Relaxed structures from a DFT study of an O vacancy near the interface of amorphous HfO2 on amorphous In2O3

They can include metastable forms and reference structures, such as a clean host or a free molecule. Learned potentials proposed many of the starting structures, and made any amorphous part.

A periodic cell (Hf80In104O315, charge +2), relaxed in HSE06:
499
Lattice="11 11 0 -11 11 0 0 0 26.2338" pbc="T T T"
O -0.126 9.489 0.018
O -0.119 20.5 0.041
Hf -3.287 8.118 0.247
Hf -5.514 5.545 0.308
O -1.486 7.173 0.314
Hf 7.71 8.121 0.258
O -5.214 9.476 0.292
O 5.782 9.46 0.294
O -1.489 18.187 0.333
O -0.014 4.552 0.42
O -0.033 15.528 0.406
Hf -5.459 16.522 0.364
O 3.847 6.472 0.543
In 1.778 5.692 0.622
In -1.181 11.216 0.641
In 9.836 11.24 0.642
O 1.038 11.847 0.556
O -9.947 11.864 0.573
O 3.793 17.486 0.556
O -3.272 11.834 0.738
O 7.739 11.842 0.742
In 1.728 16.694 0.695
O 2.709 3.687 1.002
O 2.699 14.674 0.988
O -8.251 9.731 1.116
O 2.745 9.71 1.092
In 0.762 2.904 1.418
In -6.765 8.329 1.407
In 4.234 8.317 1.406
In -5.282 11.367 1.397
In 5.73 11.356 1.397
In 0.75 13.875 1.376
O -4.56 7.173 1.619
O 6.478 7.153 1.647
O -7.22 12.308 1.615
O 3.784 12.293 1.594
O -2.366 9.329 1.703
O 8.631 9.343 1.712
O -1.094 1.973 1.911
In -0.283 8.333 1.912
O -1.116 12.962 1.9
In -0.311 19.363 1.934
In -3.065 13.879 2.039
In 7.946 13.855 2.026
O 1.498 7.254 2.091
O -5.435 15.633 2.138
O 5.553 15.643 2.076
O 1.474 18.305 2.119
In 2.105 11.175 2.43
In -8.893 11.183 2.462
O -4.886 13.042 2.63
O 6.114 13.048 2.616
In -6.808 14.099 2.711
In 4.196 14.102 2.67
O 1.007 4.779 2.912
O 1.002 15.817 2.873
O -2.734 4.708 3.024
O -2.717 15.747 2.979
O 0.215 10.17 3.056
O 0.186 21.22 3.094
O 1.359 1.983 3.299
In -3.569 9.245 3.344
O -5.393 10.246 3.259
O 5.653 10.238 3.251
O 1.348 12.984 3.269
In -4.456 5.931 3.403
O -6.817 7.619 3.397
O 4.172 7.612 3.394
In 7.475 9.227 3.383
In -4.43 16.929 3.451
In -0.851 5.338 3.604
In -0.855 16.37 3.617
In 2.335 6.493 3.82
O -0.936 7.437 3.753
In 2.344 17.512 3.813
O -0.967 18.475 3.778
In -0.706 1.46 3.938
In -0.722 12.511 3.922
O 8.257 13.018 4.097
O -2.758 13.068 4.123
O 3.488 15.548 4.148
O 3.485 4.537 4.186
O -3.807 7.58 4.43
O 7.178 7.584 4.493
O -8.355 10.614 4.531
O 2.675 10.596 4.468
In -4.671 12.012 4.575
In 6.347 11.988 4.554
O 4.367 13.054 4.624
In 1.574 14.661 4.617
In 1.573 3.639 4.663
O -6.639 13.045 4.67
O -0.57 3.45 4.785
O -0.56 14.478 4.767
In -6.813 9.11 4.874
In 4.203 9.094 4.872
O -3.154 10.479 4.945
In 0.792 9.647 5.023
O 7.887 10.464 4.982
In 0.766 20.623 5.046
O 2.208 8.094 5.344
O 2.214 19.099 5.321
O -4.605 5.044 5.381
O -4.591 16.029 5.431
In -2.708 3.609 5.487
O 1.291 5.62 5.593
In -2.048 7.533 5.604
In -2.708 14.607 5.56
O 1.282 16.628 5.564
O -0.288 0.509 5.72
O -1.782 5.505 5.676
O -0.321 11.501 5.659
O -1.785 16.513 5.674
In -2.048 18.543 5.67
In -6.22 14.76 5.827
In 4.782 14.763 5.784
O 5.088 10.726 6.147
In 3.204 11.938 6.06
O -5.955 10.717 6.199
In -7.809 11.921 6.151
O 6.691 13.43 6.205
O -4.315 13.405 6.255
O 1.825 2.587 6.439
O -0.663 8.936 6.444
O 1.824 13.608 6.387
O -0.655 19.931 6.477
O 4.617 7.949 6.649
In -2.045 10.605 6.638
O -6.391 7.952 6.651
In 9.007 10.592 6.68
In -0.242 4.971 6.998
In 2.606 6.771 7.031
In -0.239 15.98 6.998
In 2.599 17.781 7.002
In -4.997 6.369 7.093
O -3.433 7.861 7.134
O 4.16 5.246 7.24
In 6.005 6.362 7.158
O 7.564 7.886 7.202
O 4.165 16.243 7.209
O 4.204 13.378 7.447
O -1.367 14.154 7.432
O -1.332 3.147 7.473
O 1.891 10.967 7.478
In 0.329 12.626 7.476
O -6.798 13.392 7.496
In 0.345 1.624 7.558
O -9.098 10.969 7.669
In 5.752 9.356 7.844
In 6.005 12.4 7.842
In -5.306 9.382 7.876
In -5.013 12.405 7.913
O -3.615 10.791 8.072
O 7.419 10.798 8.088
O 1.552 16.078 8.141
O 1.544 5.058 8.162
O -0.925 6.478 8.31
O -0.897 11.15 8.336
O -0.951 17.473 8.297
O 10.14 11.135 8.418
In 0.309 9.286 8.453
In 2.98 14.69 8.5
In 2.968 3.671 8.565
O -3.75 5.177 8.598
O -3.742 16.183 8.633
O 1.663 18.737 8.579
In 0.398 20.344 8.614
O 1.697 7.735 8.668
In -2.769 7.179 9.029
O 4.743 10.972 8.966
O -5.023 7.746 9.135
O 5.923 7.706 9.135
O -6.259 10.986 9.082
In -2.739 18.193 9.101
In -2.305 3.518 9.349
O 1.52 13.239 9.303
In -2.312 14.522 9.345
O 1.517 2.227 9.406
In 2.702 11.454 9.426
O -1.483 8.887 9.634
In -8.307 11.409 9.647
O -4.381 13.418 9.634
O 6.629 13.396 9.581
In 0.644 6.075 9.733
In 0.656 17.121 9.702
O -1.424 19.874 9.713
In -2.342 10.842 9.979
In 8.65 10.815 10.001
O -0.58 15.407 9.983
O -0.593 4.41 10.071
O 1.295 10.142 10.148
O 4.029 4.327 10.185
O 4.045 15.198 10.17
In -4.972 15.513 10.212
In 6.031 15.49 10.175
O -9.603 10.02 10.459
O -1.675 1.833 10.643
O -1.663 12.814 10.623
In 5.621 11.804 10.814
O 6.708 10.009 10.874
O -4.19 10.068 10.918
In -5.36 11.843 10.927
In 0.331 2.911 11.11
O -3.085 7.236 11.147
In 0.407 13.985 11.053
In -5.321 8.01 11.182
In 5.746 8.05 11.191
O -3.091 18.324 11.217
O -3.189 4.26 11.319
O -7.417 7.443 11.28
O 3.633 12.04 11.254
O -3.189 15.286 11.328
O 0.434 7.3 11.438
In 2.008 8.709 11.369
O -7.339 12.191 11.361
O 1.661 4.91 11.535
O 1.661 15.798 11.519
O 0.449 18.187 11.453
O 3.642 7.612 11.569
O -5.271 5.901 11.732
In -1.392 8.236 11.711
O 5.724 5.954 11.754
In -1.322 19.279 11.837
In 2 19.61 11.855
In 3.665 5.46 12.011
In 3.65 16.423 11.951
O -1.773 10.218 12.12
O 9.049 10.309 12.068
In -2.655 13.627 12.429
In 8.272 13.593 12.437
O 6.714 12.207 12.481
O -4.185 12.22 12.55
O 0.969 1.634 12.718
In -3.34 5.86 12.739
O 1.051 12.758 12.689
In -3.347 16.855 12.795
O -0.751 3.743 12.907
In 3.145 13.143 12.933
O -0.757 14.714 12.855
In 0.237 5.569 12.958
O 1.288 9.717 13.031
In 0.236 16.54 12.972
In -7.936 13.251 13.072
O -6.509 14.703 13.107
O 4.418 14.699 13.101
O -5.128 8.707 13.177
O 5.674 8.841 13.233
In -3.712 10.266 13.22
In 7.21 10.301 13.219
In -0.274 11.088 13.18
In 10.524 11.026 13.305
O 0.192 20.07 13.299
O -1.444 6.909 13.405
O -1.52 17.776 13.41
O -7.883 9.119 13.527
O -1.659 12.554 13.967
O 9.294 12.589 13.997
O 1.663 3.906 14.208
O 3.943 6.034 14.169
O 7.194 14.449 14.17
O -3.726 14.636 14.202
O 4.015 17.088 14.17
O 1.534 15.073 14.267
O 3.648 11.966 14.534
Hf 0.139 2.684 14.607
O -4.209 5.968 14.592
O -7.318 12.029 14.611
Hf 0.166 13.689 14.583
O -4.475 17.23 14.574
Hf -6.493 8.12 14.696
O -2.166 9.206 14.722
O 8.738 9.291 14.668
O 0.814 17.53 14.732
O 0.72 6.349 14.821
Hf 4.851 7.889 14.823
In 2.245 10.384 14.751
In -8.723 10.463 14.832
Hf -5.603 15.313 14.819
Hf 5.394 15.307 14.792
O 0.536 0.584 15.105
O -4.032 11.311 15.138
O 6.935 11.338 15.14
O 0.547 11.581 15.098
Hf -0.525 19.075 15.119
Hf -0.659 7.889 15.325
Hf 2.436 5.478 15.537
Hf 2.438 16.532 15.522
O 1.176 8.77 15.611
O 3.984 9.646 15.649
Hf -3.013 13.19 15.569
Hf 7.957 13.189 15.61
O -1.303 14.591 15.644
O -1.323 3.615 15.689
O 1.215 19.902 15.73
O -4.854 8.374 15.822
O 3.636 3.862 15.949
O 3.6 14.859 15.911
O 6.333 8.416 15.96
O -7.11 9.772 16.059
Hf 4.967 11.597 16.113
Hf -6.043 11.613 16.203
O -5.056 13.579 16.209
O 5.897 13.56 16.224
O -1.793 6.477 16.332
O 3.374 7.178 16.326
O -1.748 17.442 16.258
O 3.336 18.229 16.308
Hf -3.896 6.811 16.474
Hf 8.11 10.04 16.494
Hf -2.875 10.062 16.506
O 0.923 2.465 16.602
O -1.819 11.81 16.576
O 9.169 11.802 16.57
O 0.914 13.468 16.591
Hf -3.723 17.784 16.562
O -5.311 5.316 16.698
O -5.196 16.311 16.718
O -0.96 20.294 16.895
O -0.942 9.289 16.959
Hf -1.64 4.676 17.347
Hf 2.193 8.453 17.344
Hf -1.561 15.657 17.301
Hf 0.116 0.786 17.397
O 1.788 5.045 17.396
O 6.226 10.646 17.448
Hf 0.137 11.771 17.363
O 1.775 16.053 17.371
Hf 2.265 19.534 17.395
O -2.989 3.174 17.493
O -4.711 10.705 17.471
O 3.687 12.059 17.549
O -2.933 14.17 17.46
O -7.316 12.151 17.625
Hf 2.592 14.123 17.62
Hf 2.606 3.107 17.671
O -3.193 8.348 17.747
O 7.903 8.315 17.83
O 1.549 10.379 17.779
O -9.489 10.417 17.902
Hf -4.709 14.937 18.026
Hf 6.224 14.948 18.005
O 0.633 7.425 18.079
O 0.676 18.47 18.131
O -3.378 5.571 18.265
O -3.282 16.548 18.29
O 4.418 14.329 18.553
O -6.557 14.41 18.569
O -0.372 4.414 18.788
O -2.499 10.332 18.825
O 8.49 10.37 18.797
O -0.344 15.403 18.785
Hf -1.058 19.583 18.846
O 1.527 1.673 18.946
Hf -1.077 8.585 18.89
O 1.551 12.638 18.909
O -0.889 1.53 19.038
O -0.866 12.505 19.032
O 3.185 9.007 19.088
Hf -4.42 9.643 19.12
Hf 6.59 9.637 19.116
O -7.813 9.043 19.194
Hf 2.957 11.104 19.333
Hf 1.227 5.789 19.377
O -5.164 7.814 19.398
O 5.864 7.795 19.355
Hf -8.061 11.137 19.393
Hf 1.228 16.806 19.375
O 2.163 3.876 19.645
O 3.137 6.29 19.583
O 2.163 14.866 19.616
O 3.144 17.287 19.575
O -2.003 7.179 19.926
O 4.971 10.62 19.941
O -6.014 10.698 19.915
O -1.937 18.175 19.948
Hf 0.264 2.896 20.145
Hf 0.285 13.881 20.125
O -4.843 15.442 20.099
O 6.106 15.431 20.083
Hf -3.889 6.362 20.259
O -0.488 9.89 20.277
Hf -3.841 17.377 20.269
O -0.505 20.876 20.274
Hf -2.03 11.564 20.433
Hf 8.969 11.551 20.432
Hf -6.984 7.673 20.534
Hf 4.037 7.692 20.489
Hf -6.873 14.628 20.545
Hf 4.11 14.59 20.528
O 0.444 7.42 20.585
O -3.768 12.766 20.614
O 7.223 12.75 20.611
O 0.502 18.409 20.643
O 3.699 12.626 20.772
O -7.318 12.667 20.799
O -3.794 10.197 21.055
O 7.221 10.187 21.051
O 0.301 4.88 21.169
O -9.061 10.714 21.221
O 1.955 10.689 21.181
O 0.314 15.873 21.165
O -1.38 2.42 21.343
O -2.568 5.085 21.287
O -1.364 13.418 21.337
O -2.545 16.091 21.311
O -5.544 6.647 21.539
O 5.472 6.671 21.508
Hf -5.344 11.731 21.552
Hf 5.659 11.709 21.552
Hf 0.855 9.06 21.744
Hf 7.445 14.445 21.847
Hf 0.853 20.062 21.767
Hf -1.108 6.496 21.85
Hf -3.549 14.462 21.853
Hf -1.075 17.491 21.863
O 1.119 2.438 21.995
O 3.221 4.678 21.979
O -3.202 7.527 22.04
O 2.767 8.043 22.018
O 1.139 13.426 21.971
O 3.228 15.665 21.959
O -3.192 18.529 22.043
O 2.778 19.042 22.077
O -5.606 13.81 22.155
O 5.389 13.792 22.15
O -1.675 11.076 22.383
O 9.337 11.075 22.387
O -0.995 8.477 22.647
O -6.727 10.901 22.74
O 4.271 10.888 22.74
O -0.984 19.474 22.665
Hf -8.492 12.046 22.82
Hf 2.51 12.029 22.796
Hf -2.957 9.518 22.895
Hf 8.058 9.517 22.901
Hf 1.338 4.416 23.007
Hf 1.349 15.409 22.996
O 0.686 6.439 23.145
O -4.547 4.763 23.176
O -4.553 15.775 23.183
O 0.691 17.421 23.17
Hf -0.747 1.733 23.286
Hf -0.743 12.726 23.281
Hf -4.54 6.783 23.415
Hf 6.446 6.798 23.407
O -4.208 11.285 23.518
O 6.79 11.286 23.505
O -2.761 13.747 23.519
O 8.234 13.735 23.51
O -4.852 8.814 23.646
O 6.156 8.822 23.641
Hf -6.566 15.383 23.641
Hf 4.437 15.367 23.62
O 1.136 8.99 23.833
O -10.151 11.548 23.82
O 0.849 11.538 23.794
O -7.986 13.8 23.826
O 3.024 13.779 23.805
O -1.723 6.221 23.931
O -1.72 17.22 23.948
O 1.135 19.982 23.869
O -0.214 3.602 23.997
O 4.538 6.425 23.976
Hf 2.594 7.282 24.008
O -0.203 14.587 23.985
O 4.568 17.403 24.052
Hf 2.596 18.266 24.054
O 2.503 5.201 24.483
O 2.525 16.181 24.457
Hf -5.981 10.28 24.561
Hf 5.021 10.278 24.558
Hf -0.542 7.842 24.708
Hf -0.544 18.835 24.731
O -2.436 8.964 24.808
O 8.566 8.967 24.817
O -7.51 8.912 24.94
O 3.489 8.908 24.907
O -7.84 11.44 24.877
O 3.156 11.431 24.872
O -1.616 12.073 25.017
O 9.381 12.069 25.015
Hf -3.544 12.72 25.106
Hf 7.458 12.724 25.104
In -1.563 4.659 25.306
In -1.572 15.63 25.281
O -4.104 6.532 25.432
O -4.13 17.553 25.43
Hf -9.236 10.131 25.544
Hf 1.764 10.114 25.528
O -6.017 14.9 25.538
O 4.986 14.88 25.521
O 1.243 7.289 25.597
O -5.503 12.12 25.586
O 5.506 12.106 25.584
O 1.229 18.255 25.62
In 3.566 13.243 25.875
In -7.437 13.251 25.893
O -3.09 3.517 26.173
O -3.119 14.527 26.179

A periodic cell (Hf80In104O315, charge +1, net moment 1 μB), relaxed in HSE06:
499
Lattice="11 11 0 -11 11 0 0 0 26.2338" pbc="T T T"
O -0.128 9.488 0.015
O -0.118 20.494 0.037
Hf -3.284 8.113 0.243
Hf -5.483 5.528 0.329
O -1.481 7.165 0.302
Hf 7.717 8.113 0.258
O -5.207 9.465 0.286
O 5.778 9.455 0.306
O -1.481 18.181 0.328
O -0.002 4.538 0.393
O -0.017 15.524 0.394
Hf -5.437 16.509 0.365
O 3.865 6.454 0.535
O 3.822 17.474 0.537
In 1.79 5.674 0.579
In -1.17 11.223 0.645
In 9.837 11.233 0.648
O 1.036 11.85 0.568
O -9.952 11.855 0.577
In 1.754 16.68 0.646
O -3.263 11.832 0.737
O 7.737 11.839 0.747
O 2.713 3.672 0.998
O 2.705 14.67 0.995
O -8.253 9.712 1.113
O 2.731 9.711 1.098
In 0.757 2.903 1.424
In -6.756 8.317 1.397
In 4.213 8.31 1.381
In -5.274 11.352 1.397
In 5.727 11.351 1.407
In 0.751 13.887 1.408
O 6.506 7.124 1.639
O -4.543 7.156 1.62
O -7.217 12.29 1.612
O 3.78 12.288 1.608
O -2.363 9.318 1.703
O 8.628 9.336 1.716
O -1.102 1.966 1.923
In -0.278 8.318 1.905
O -1.113 12.96 1.92
In -0.303 19.341 1.931
In -3.063 13.87 2.044
In 7.941 13.859 2.034
O 1.502 7.226 2.061
O -5.421 15.615 2.138
O 5.556 15.632 2.101
O 1.47 18.253 2.101
In 2.099 11.169 2.448
In -8.899 11.168 2.459
O -4.882 13.025 2.63
O 6.113 13.039 2.627
In -6.802 14.085 2.703
In 4.196 14.09 2.693
O -2.714 4.737 2.949
O 0.991 4.749 2.898
O 0.989 15.768 2.887
O -2.708 15.737 2.979
O 0.215 10.155 3.054
O 0.196 21.184 3.083
O 1.348 1.964 3.299
O -5.379 10.231 3.257
O 5.64 10.243 3.274
O 1.342 12.968 3.291
In -4.428 5.916 3.417
O -6.826 7.613 3.383
O 4.181 7.614 3.369
In -3.547 9.237 3.36
In 7.468 9.237 3.386
In -4.418 16.923 3.447
In -0.854 5.331 3.611
In -0.849 16.358 3.629
In 2.343 6.474 3.786
O -0.917 7.437 3.761
In 2.343 17.488 3.804
O -0.96 18.462 3.782
In -0.728 12.498 3.95
In -0.722 1.476 3.953
O -2.762 13.063 4.129
O 8.242 13.054 4.12
O 3.483 4.535 4.166
O 3.479 15.536 4.161
O -3.79 7.57 4.44
O 7.179 7.587 4.487
O -8.361 10.602 4.529
O 2.652 10.599 4.513
In -4.673 11.998 4.58
In 6.332 11.999 4.577
In 1.574 14.636 4.643
In 1.577 3.626 4.651
O -6.646 13.045 4.66
O 4.357 13.045 4.652
O -0.564 3.447 4.811
O -0.563 14.464 4.804
In -6.82 9.101 4.862
In 4.193 9.094 4.858
In 0.768 9.608 5.02
O -3.139 10.48 4.956
O 7.87 10.481 4.983
In 0.755 20.61 5.046
O 2.211 8.073 5.288
O 2.202 19.081 5.307
O -4.598 5.028 5.399
O -4.594 16.032 5.423
In -2.712 3.589 5.566
O 1.284 5.607 5.563
In -2.034 7.522 5.631
In -2.714 14.6 5.568
O 1.275 16.612 5.564
O -0.316 0.49 5.712
O -1.793 5.492 5.655
O -0.317 11.487 5.686
O -1.796 16.507 5.671
In -2.059 18.533 5.674
In -6.223 14.761 5.815
In 4.778 14.761 5.808
In -7.815 11.914 6.145
In 3.188 11.913 6.128
O -5.953 10.725 6.179
O 5.053 10.721 6.19
O -4.329 13.411 6.249
O 6.68 13.405 6.247
O 1.807 2.564 6.423
O 1.808 13.57 6.412
O -0.66 8.924 6.455
O -0.675 19.924 6.479
O -6.396 7.961 6.634
O 4.603 7.955 6.637
In -2.034 10.57 6.665
In 8.972 10.578 6.694
In -0.241 4.95 6.97
In 2.596 6.763 6.982
In -0.251 15.97 6.99
In 2.595 17.768 6.995
In -5.001 6.381 7.121
In 5.989 6.375 7.145
O -3.426 7.877 7.146
O 4.155 5.251 7.217
O 7.548 7.878 7.207
O 4.156 16.254 7.21
In 0.326 1.607 7.545
O -1.363 3.142 7.466
In 0.316 12.614 7.518
O -6.812 13.401 7.476
O 4.192 13.392 7.461
O -1.38 14.157 7.456
O -9.125 10.946 7.647
O 1.873 10.947 7.614
In -5.32 9.391 7.87
In 5.678 9.376 7.882
In -5.025 12.417 7.907
In 5.976 12.403 7.898
O 1.536 5.039 8.136
O -3.624 10.8 8.075
O 7.383 10.788 8.109
O 1.533 16.045 8.139
O -0.962 6.438 8.274
O -0.982 17.444 8.307
O -0.9 11.142 8.377
O 10.112 11.131 8.414
In 0.366 9.328 8.549
In 2.951 14.658 8.538
In 2.956 3.662 8.564
O -3.746 5.18 8.6
O 1.66 7.723 8.558
O -3.762 16.201 8.639
O 1.63 18.716 8.556
In 0.371 20.33 8.606
In -2.755 7.202 9.047
O -6.302 11.005 9.035
O 4.697 11 9.038
O -5.054 7.73 9.098
In -2.766 18.205 9.107
O 5.88 7.732 9.153
O 1.487 13.212 9.349
O 1.502 2.21 9.379
In -2.292 3.549 9.367
In -2.323 14.559 9.359
In -8.339 11.393 9.628
In 2.655 11.411 9.595
O -4.426 13.441 9.63
O 6.6 13.405 9.621
In 0.638 6.108 9.669
O -1.453 8.889 9.654
In 0.642 17.099 9.692
O -1.453 19.881 9.705
In -2.39 10.836 9.985
In 8.611 10.833 10.012
O -0.566 4.414 10.067
O -0.592 15.411 10.053
O 4.01 4.35 10.169
O 4.037 15.239 10.157
In -4.997 15.533 10.212
In 6.026 15.497 10.171
O -9.623 9.999 10.446
O 1.329 10.039 10.377
O -1.685 1.842 10.632
O -1.719 12.851 10.612
O 6.654 10.049 10.915
O -4.325 10.069 10.869
In -5.415 11.873 10.899
In 5.567 11.868 10.895
In 0.363 2.913 11.108
O -3.092 7.329 11.144
In -5.34 8.037 11.149
In 0.345 13.91 11.082
O -7.436 7.453 11.248
In 5.667 8.082 11.206
O -3.125 18.354 11.217
O -3.185 4.283 11.315
O -7.389 12.202 11.342
O 3.587 12.17 11.343
O -3.219 15.31 11.345
O 0.441 7.203 11.396
O 0.437 18.173 11.437
O 1.666 15.752 11.546
O 1.674 4.785 11.577
O 3.555 7.611 11.65
O -5.275 5.933 11.695
O 5.686 5.981 11.745
In -1.346 8.286 11.768
In -1.333 19.279 11.823
In 1.883 8.727 11.859
In 3.652 16.441 11.942
In 1.987 19.603 11.857
In 3.631 5.46 12.018
O -1.951 10.304 12.045
O 9.042 10.305 12.065
In -2.709 13.634 12.435
In 8.298 13.62 12.443
O -4.255 12.244 12.533
O 6.745 12.237 12.507
O 0.967 1.607 12.73
In -3.356 5.908 12.706
O 0.938 12.612 12.701
In -3.383 16.895 12.785
O -0.746 3.699 12.897
In 0.199 5.547 12.91
O -0.764 14.688 12.884
In 0.205 16.518 12.922
In 3.02 13.287 13.039
In -7.952 13.256 13.071
O -6.52 14.702 13.109
O 4.462 14.722 13.089
O -5.17 8.702 13.17
O 5.671 8.846 13.248
In -3.807 10.284 13.193
In 7.201 10.313 13.214
O 0.179 9.038 13.263
In -0.515 11.001 13.335
In 10.507 11.004 13.325
O 0.189 20.049 13.289
O -1.509 6.813 13.365
O -1.53 17.775 13.394
O -7.892 9.095 13.536
O -1.734 12.578 13.999
O 9.291 12.573 14.008
O 3.972 17.099 14.14
O 1.648 3.905 14.244
O 3.96 6.025 14.193
O 7.227 14.475 14.188
O -3.75 14.636 14.221
O 1.633 14.907 14.214
O -4.279 6.009 14.548
Hf 0.145 2.663 14.606
In 2.307 10.366 14.587
O -7.334 12.018 14.608
O 3.639 12.025 14.557
Hf 0.152 13.639 14.584
O -4.472 17.238 14.578
O 0.772 6.421 14.724
Hf -6.483 8.102 14.695
O -2.236 9.298 14.654
O 8.751 9.283 14.667
O 0.784 17.426 14.713
Hf 4.837 7.909 14.84
In -8.734 10.439 14.834
Hf -5.625 15.331 14.823
Hf 5.421 15.312 14.78
O 0.53 0.553 15.122
Hf -0.563 8.025 15.109
O -4.082 11.346 15.137
O 6.936 11.334 15.146
O 0.561 11.534 15.091
Hf -0.534 19.04 15.111
Hf 2.42 5.497 15.527
Hf 2.443 16.503 15.501
O 1.273 8.836 15.614
Hf -3.043 13.206 15.593
Hf 7.967 13.195 15.615
O -1.296 3.618 15.674
O 4.011 9.681 15.675
O -1.289 14.589 15.658
O 1.215 19.838 15.712
O -4.831 8.398 15.818
O 3.624 14.865 15.915
O 3.627 3.877 15.956
O 6.336 8.421 15.966
O -7.125 9.754 16.068
Hf 4.962 11.597 16.116
O -1.769 6.518 16.244
Hf -6.056 11.617 16.196
O -5.077 13.59 16.241
O 5.918 13.567 16.234
O 3.378 7.187 16.335
O -1.745 17.444 16.255
O 3.337 18.188 16.31
Hf -3.847 6.823 16.426
Hf 8.113 10.038 16.492
Hf -2.896 10.068 16.464
O 0.927 2.446 16.606
O -1.829 11.816 16.56
O 9.17 11.8 16.581
O 0.926 13.435 16.581
Hf -3.724 17.787 16.56
O -5.275 5.331 16.68
O -5.201 16.325 16.723
O -0.926 9.32 16.866
O -0.955 20.284 16.889
Hf -1.605 4.735 17.294
Hf -1.557 15.658 17.303
Hf 0.116 0.778 17.402
O 1.759 5.052 17.379
Hf 2.213 8.477 17.359
Hf 0.135 11.747 17.357
O 1.766 16.034 17.353
Hf 2.279 19.518 17.384
O -2.955 3.219 17.469
O -4.725 10.708 17.463
O 6.238 10.656 17.456
O -2.935 14.181 17.477
O 3.691 12.067 17.566
O -7.324 12.158 17.627
Hf 2.603 14.111 17.618
Hf 2.597 3.117 17.663
O -3.16 8.364 17.733
O 7.908 8.315 17.832
O -9.484 10.404 17.886
O 1.526 10.371 17.856
Hf -4.719 14.945 18.026
Hf 6.248 14.964 17.984
O 0.65 7.456 18.1
O 0.682 18.462 18.13
O -3.351 5.604 18.235
O -3.282 16.557 18.29
O 4.432 14.351 18.544
O -6.567 14.421 18.569
O -0.378 4.434 18.78
Hf -1.1 8.602 18.806
O -2.494 10.353 18.799
O 8.498 10.365 18.803
O -0.341 15.402 18.789
Hf -1.053 19.581 18.838
O 1.557 12.649 18.912
O -0.892 1.531 19.043
O 1.522 1.668 18.951
O -0.858 12.503 19.025
O 3.226 9.02 19.096
Hf 6.593 9.645 19.119
Hf -4.413 9.657 19.108
O -7.805 9.04 19.185
Hf 2.961 11.117 19.343
Hf 1.22 5.801 19.375
O -5.148 7.828 19.385
O 5.872 7.801 19.363
Hf -8.061 11.138 19.382
Hf 1.237 16.802 19.367
O 2.154 3.881 19.637
O 3.14 6.287 19.574
O 2.175 14.87 19.613
O 3.155 17.287 19.562
O -1.965 7.186 19.901
O 4.986 10.647 19.943
O -6.01 10.702 19.912
O -1.928 18.173 19.949
Hf 0.255 2.906 20.135
Hf 0.293 13.879 20.12
O -4.844 15.443 20.1
O 6.137 15.437 20.066
Hf -3.859 6.372 20.226
O -0.501 9.864 20.247
Hf -3.835 17.379 20.264
O -0.494 20.873 20.268
Hf -2.019 11.561 20.424
Hf 8.972 11.552 20.434
Hf -6.967 7.671 20.52
Hf 4.04 7.684 20.487
Hf -6.881 14.632 20.541
Hf 4.126 14.604 20.517
O 0.488 7.396 20.623
O -3.762 12.77 20.614
O 7.231 12.752 20.612
O 0.511 18.402 20.64
O 3.703 12.643 20.778
O -7.316 12.67 20.793
O -3.783 10.206 21.044
O 7.226 10.192 21.057
O 0.298 4.876 21.173
O -9.055 10.714 21.218
O 1.95 10.701 21.185
O 0.322 15.871 21.165
O -1.383 2.427 21.345
O -2.56 5.097 21.28
O -1.355 13.414 21.331
O -2.542 16.091 21.312
O -5.521 6.639 21.511
O 5.477 6.663 21.504
Hf -5.341 11.737 21.544
Hf 5.664 11.721 21.554
Hf 0.85 9.064 21.726
Hf -1.095 6.502 21.84
Hf 7.458 14.453 21.838
Hf 0.86 20.06 21.754
Hf -3.55 14.464 21.851
Hf -1.065 17.489 21.859
O 1.117 2.438 21.989
O 3.217 4.681 21.981
O -3.191 7.539 22.018
O 2.78 8.053 22.019
O 1.142 13.428 21.974
O 3.235 15.667 21.958
O -3.19 18.532 22.044
O 5.4 13.806 22.142
O 2.792 19.046 22.06
O -5.607 13.814 22.152
O -1.656 11.072 22.375
O 9.343 11.073 22.388
O -0.988 8.479 22.643
O -6.722 10.91 22.739
O 4.276 10.897 22.745
O -0.977 19.472 22.659
Hf -8.495 12.046 22.815
Hf 2.513 12.034 22.8
Hf -2.948 9.519 22.885
Hf 8.061 9.516 22.902
Hf 1.335 4.415 23.007
Hf 1.358 15.408 22.994
O -4.535 4.763 23.18
O 0.681 6.432 23.163
O -4.552 15.774 23.187
O 0.707 17.423 23.163
Hf -0.748 1.735 23.287
Hf -0.739 12.729 23.277
Hf -4.529 6.784 23.393
Hf 6.441 6.8 23.399
O -4.199 11.287 23.513
O 6.794 11.286 23.516
O -2.758 13.746 23.515
O 8.231 13.731 23.509
O -4.847 8.816 23.628
O 6.156 8.824 23.645
Hf -6.566 15.382 23.64
Hf 4.448 15.371 23.618
O 1.14 8.998 23.823
O 0.854 11.55 23.808
O -10.151 11.555 23.821
O -7.986 13.799 23.825
O 3.031 13.783 23.807
O -1.732 6.225 23.922
O -1.702 17.219 23.946
O 1.144 19.989 23.854
O -0.221 3.605 23.99
O 4.533 6.426 23.962
Hf 2.596 7.29 23.998
O -0.2 14.592 23.978
O 4.567 17.411 23.999
Hf 2.608 18.271 24.033
O 2.502 5.202 24.491
O 2.529 16.185 24.468
Hf -5.974 10.277 24.552
Hf 5.024 10.282 24.56
Hf -0.538 7.841 24.7
Hf -0.535 18.837 24.723
O -2.436 8.96 24.8
O 8.572 8.964 24.816
O -7.501 8.91 24.93
O 3.492 8.909 24.916
O -7.838 11.434 24.876
O 3.159 11.433 24.879
O -1.611 12.075 25.016
O 9.384 12.074 25.022
Hf -3.538 12.718 25.104
Hf 7.46 12.724 25.107
In -1.569 4.666 25.302
In -1.565 15.63 25.282
O -4.113 6.538 25.421
O -4.126 17.551 25.419
Hf -9.232 10.122 25.543
Hf 1.759 10.117 25.526
O -6.013 14.893 25.534
O 4.99 14.883 25.521
O 1.252 7.304 25.592
O -5.496 12.111 25.586
O 5.506 12.105 25.594
O 1.245 18.271 25.61
In -7.433 13.242 25.891
In 3.568 13.244 25.883
O -3.1 3.524 26.172
O -3.116 14.529 26.179
